ordered Cs0.5Na0.5Br (P4/nmm) (constrained to the CsAgBr2 lattice) was studied in DFT-r2SCAN, where its mean electron effective mass equals 0.36 m_e.
Within DFT-r2SCAN, Be2Hg2MgTe5 (R3m) (under an applied pressure of 1 GPa) is found to have a mean electron effective mass of 0.12 m_e.
Within HISS, C10H4I2N4S4 (P21/c) is found to have a mean electron effective mass of 1.18 m_e.
C2H6Cd (P21/c) was studied in rVV10, where its mean electron effective mass equals 0.76 m_e.
C4O2S4 (P21/c) (at 1.5 GPa) was studied in r²SCAN+D3(BJ)-ATM, where its mean electron effective mass equals 2.86 m_e.
Be2Cd3S5 (Imm2) was studied in DFT (LDA), where its mean electron effective mass equals 0.19 m_e.
Within rVV10, C30H20 (P-1) (under an applied pressure of 2 GPa) (remark: doubtful: the cell isn't fully relaxed) is found to have a mean electron effective mass of 2.51 m_e.
C2Cl4N3P (Cmcm) (at 2 GPa) was studied in HSE06+D3, where its mean electron effective mass equals 2.87 m_e.
Within DFT-r2SCAN, Pb2ScLiO6 (R3) is found to have a mean electron effective mass of 0.42 m_e.
Within SCAN, Na4TeO5 (I4) is found to have a mean electron effective mass of 0.49 m_e.
C4H12CuN2O4 (P21/c) was studied in HSE06+D3 (remark: doubtful: two programs disagree under rVV10), where its mean electron effective mass equals 5.15 m_e.
SiH4 (silane) (C2/c) was studied in DFT (LDA), where its mean electron effective mass equals 0.60 m_e.
CaMg5As4 (P-3m1) (+1% biaxial strain in the (0001) plane) was studied in DFT-r2SCAN, where its mean electron effective mass equals 0.38 m_e.
C4H3N3 (Pc) (uniaxial [001] strain of +4.5%) was studied in r²SCAN+D3(BJ) (remark: doubtful), where its mean electron effective mass equals 3.27 m_e.
Within DFT-PBEsol, K2SBr3F3 (Fmm2) (remark: doubtful) is found to have a mean electron effective mass of 1.47 m_e.
Within MS1, BeSnMg2Se4 (C2/m) is found to have a mean electron effective mass of 0.37 m_e.
Within HSEsol, C4H8N10O8 (P-1) (under an applied pressure of 4.5 GPa) (remark: doubtful) is found to have a mean electron effective mass of 3.55 m_e.
ordered Ba0.5Sr0.5AuSF (P4mm) was studied in DFT-PBEsol, where its mean electron effective mass equals 0.27 m_e.
Within DFT-HSE06, AlAgSiTe4 (I-4) (uniaxial [001] strain of +2.4%) is found to have a mean electron effective mass of 0.49 m_e.
Within DFT-HSE06, Ca2Ti2SnO8 (C2/m) (+3% uniaxial strain along [001]) (remark: doubtful) is found to have a mean electron effective mass of 1.93 m_e.
In the lab, unstrained InS (orthorhombic, Pnnm) shows an electron mass of 0.4 m_e. InS (indium monosulfide) (Pnnm) (+1.5% axial strain along [001] at fixed cross-section) was studied in GLLB-SC (remark: doubtful: a control may not isolate what it is meant to, or may not be quite as described), where its mean electron effective mass equals 0.68 m_e.
Within DFT-PBEsol, LiIn5S4Se4 (P-42m) (+2% uniaxial strain along [110]) is found to have a mean electron effective mass of 0.14 m_e.
Within DFT-r2SCAN, H2TaNbO6 (R3) is found to have a mean electron effective mass of 0.69 m_e.
YMg2AsO6 (R3) was studied in DFT-r2SCAN, where its mean electron effective mass equals 0.52 m_e.